According to HSE06 ΔSCF on r²SCAN+rVV10 geometries, a C atom (in C4H12NSi; bonded to 2 H, N and C; one of 2 alike) of the adsorbed product of the step O-H* + SiH2(NEt2)2 → O-SiH2(NEt2)* + HNEt2 on α-cristobalite SiO2(101) with 4.9 single silanols per nm² (coverage 0.61 per nm²) (remark: not checked against measurements; the product may have lower forms) has a core-level C 1s binding-energy shift (relative to C bonded to 2 H, N and C in gaseous SiH2(NEt2)2) of 0.09 eV.